First-principles data

GaRh5Zr2B2 (P4/mbm)
functional: DFT-r2SCAN
atomic volume: 13.4 A^3/atom